C16H12CoN2O4 [Cc] by r2SCAN+rVV10 shifted to the HSE06 gap => refractive index at long wavelengths 1.78, electronic permittivity 3.18, refractive index at 589 nm 1.85, birefringence at long wavelengths 0.317, birefringence at 589 nm 0.368, Abbe number 12
lanthanum silver telluride (LaAgTe2) [Amm2] by r2SCAN+rVV10 shifted to the HSE06 gap => refractive index at long wavelengths 3.17, electronic permittivity 10.0, refractive index at 589 nm 3.55, birefringence at long wavelengths 0.133, birefringence at 589 nm 0.216, onset of direct absorption at 1 per μm 1.19 eV
potassium sodium gold oxide (KNa2AuO2) [Pnnm] by r2SCAN shifted to the HSE06 gap => refractive index at long wavelengths 1.86, electronic permittivity 3.47, refractive index at 589 nm 1.93, birefringence at long wavelengths 0.093, birefringence at 589 nm 0.105, Abbe number 18
TlVS2O8 [R-3] by r2SCAN+U shifted to the HSE06 gap => refractive index at long wavelengths 1.75, electronic permittivity 3.07, refractive index at 589 nm 1.78, birefringence at long wavelengths 0.008, birefringence at 589 nm 0.010, Abbe number 38
CuSO4·H2O [P-1] by r2SCAN shifted to the HSE06 gap => refractive index at long wavelengths 1.67, electronic permittivity 2.78, refractive index at 589 nm 1.69, birefringence at long wavelengths 0.080, birefringence at 589 nm 0.091, Abbe number 38
potassium chromium molybdenum nitride (K2CrMoN4) [P1] by r2SCAN shifted to the HSE06 gap => refractive index at long wavelengths 3.09, electronic permittivity 9.52, refractive index at 589 nm 4.78, birefringence at long wavelengths 0.086, birefringence at 589 nm 0.423, onset of direct absorption at 1 per μm 1.60 eV
silver vanadium fluoride (AgVF6) [R-3m] by r2SCAN shifted to the HSE06 gap => refractive index at long wavelengths 1.91, electronic permittivity 3.65, refractive index at 589 nm 2.04, birefringence at long wavelengths 0.018, birefringence at 589 nm 0.024, Abbe number 6.8
C13H10O4 [P-1] by r2SCAN+rVV10 shifted to the HSE06 gap => refractive index at long wavelengths 1.92, electronic permittivity 3.69, refractive index at 589 nm 2.09, birefringence at long wavelengths 0.827, birefringence at 589 nm 1.160, onset of direct absorption at 1 per μm 2.92 eV